DFT results

crystal, symmetry, theory, V/N [Å³/atom]
LuN₆W₂Y, "C2/c, no. 15", DFT-r2SCAN, 15.3
O₈SiSn₃, "P-4m2, no. 115", DFT-PBEsol, 25.4
CrTi2Te4, C2/m, DFT-PBEsol, 22.6
BCuSSe, "I2₁2₁2₁, no. 24", DFT-r2SCAN, 15.4
CaCuBi, P-62m, DFT-r2SCAN, 23.6
Br₂H₆SSe, "R3m, no. 160", HSE06+D3, 16.5
BiBrCaS₂, "C2/m, no. 12", PET-MAD-S 1.6+D3(BJ) (machine-learned potential), 26.9
Fe₄H₄Ti₃Zr, "Fmm2, no. 42", PET-OMat-S (machine-learned potential), 9.9